Calculated properties

* TaRu3Co2Al4 in Amm2: PET-OMat-S (machine-learned potential) cell volume per atom 13.4 Å^3/atom
* WAg(100) slab in Cmme, #67, slab thickness = 4.7 Å: r2SCAN electronic DOS in a window of about ±0.2 eV centered on the Fermi energy 0.633 states/eV per atom